Simulation summary

Q: What does r2SCAN+rVV10 give for one H2S molecule on freestanding O-doped porous monolayer h-BN (one N and the three adjacent atoms removed, O substituting for the 6 rim atoms) (TS geometry for crossing the membrane)?
A: The longest S-H bond length in the molecule is 1.318 Å, the pore expansion (mean in-plane displacement of the nearest atoms away from the guest) is 0.10 Å, the largest atomic shift in the 2D host lattice is 0.94 Å, the substrate deformation energy is 0.93 eV and the total magnetic moment is 0.00 μ_B.

Q: What does r2SCAN+rVV10 give for one H2S molecule on free-standing nanoporous graphene (one C6 ring removed, 6 pore-edge C atoms replaced by N) (in its physisorption well on the way out) (remark: the molecule can also react with the sheet)?
A: The longest S-H bond length in the molecule is 1.343 Å, the largest atomic shift in the 2D host lattice is 0.03 Å and the total magnetic moment is 0.00 μ_B.